When Zn<sub>2</sub>Rb<sub>2</sub>OSe<sub>2</sub> in C2/m, no. 12 is calculated with HSE06 hybrid DFT, the mean interatomic distance between selenium and its 3 nearest neighbouring atoms is 2.552 Å.
We ran r2SCAN meta-GGA on HgGaAlTeSe3 in P1 and found that its mean interatomic distance between selenium and its 3 nearest neighbouring atoms is 2.514 Å.
We ran HSE06+D3 on Al4Se3SCl4 in P1 and found that its mean interatomic distance between selenium and its 3 nearest neighbouring atoms is 2.426 Å.
When AlInBeSe<sub>2</sub>S<sub>2</sub> in C2, no. 5 is calculated with r2SCAN meta-GGA, the mean interatomic distance between selenium and its 3 nearest neighbouring atoms is 2.410 Å and the mean interatomic distance between sulfur and its 3 nearest neighbouring atoms is 2.295 Å.
When Sn<sub>2</sub>WZrSe<sub>4</sub>S<sub>4</sub> in P-1, no. 2 is calculated with r2SCAN meta-GGA, the mean interatomic distance between selenium and its 3 nearest neighbouring atoms is 2.703 Å.
We ran r2SCAN meta-GGA on ZrInAgSe<sub>3</sub> in P2<sub>1</sub>/m, no. 11 and found that its mean interatomic distance between selenium and its 3 nearest neighbouring atoms is 2.709 Å.
When Zn<sub>3</sub>PbTeSeS<sub>2</sub> in Pm, no. 6 is calculated with HSE06 hybrid DFT, the mean interatomic distance between selenium and its 3 nearest neighbouring atoms is 2.445 Å and the mean interatomic distance between sulfur and its 3 nearest neighbouring atoms is 2.484 Å.
When W<sub>2</sub>Mo<sub>2</sub>Se<sub>3</sub>S<sub>5</sub> in Cm, no. 8 is calculated with r2SCAN+D3(BJ), the mean interatomic distance between selenium and its 3 nearest neighbouring atoms is 2.524 Å and the mean interatomic distance between sulfur and its 3 nearest neighbouring atoms is 2.404 Å.
We ran r2SCAN+D3(BJ) on Al<sub>2</sub>Ga<sub>2</sub>TeSe<sub>5</sub> in Cm, no. 8 and found that its mean interatomic distance between selenium and its 3 nearest neighbouring atoms is 2.516 Å and its mean interatomic distance between tellurium and its 3 nearest neighbouring atoms is 2.624 Å.
We ran r2SCAN+rVV10 on Sn<sub>2</sub>Ge<sub>2</sub>Se<sub>3</sub>Te in Pm, no. 6 and found that its mean interatomic distance between selenium and its 3 nearest neighbouring atoms is 2.665 Å.
When CdAgKSe<sub>2</sub> in P2/c, no. 13 is calculated with r2SCAN meta-GGA, the mean interatomic distance between selenium and its 3 nearest neighbouring atoms is 2.635 Å.